Calculated properties

According to HSE06+rVV10 on r2SCAN+rVV10 geometries, one Ni adatom on free-standing monolayer 1H-MoS$_{2}$ with one Mo replaced by Re (remark: not checked against measurements) has a permeation barrier across the sheet, referenced to the landing site of 2.80 eV.
According to PBEsol on r2SCAN geometries, dissolved Cu in Nb (Im-3m) (remark: the same calculation in r2SCAN missed its lab check on differences between solutes) has an equilibrium vacancy-mechanism diffusion activation energy Q, measured from its lowest-energy site of 3.62 eV.
According to TASK, an O vacancy near the interface of SiO2 on 4H-SiC(11-20) (3.9 Å into the amorphous SiO2 from interface 1, at a site bonded to 2 Si) (remark: one site in one model; not converged with the cell's size; the same calculation in HSE06 missed its lab check) has an effective correlation energy U for defect charge q = +1 of -2.02 eV.
At the DFT (PBEsol) level, perovskite SrHfO$_{3}$ with 2 Ga substituting for Hf and 1 O vacancy per 8 formula units (lowest arrangement found, stress-free, space group Amm2, pseudocubic axes a ≤ b ≤ c, single domain at 0 K and fixed strain) (remark: the same calculation in r2SCAN+rVV10 missed its lab check; the cell is polar, so this may be a frozen ferroelectric's response; its symmetry isn't settled) shows an average static permittivity ⟨ε$_{s}$⟩ of 31.1, a static ε$_{r}$ (E ∥ a) of 31.2, a static permittivity ε$_{b}$ of 31.2 and a static dielectric tensor component ε$_{cc}$ of 30.9.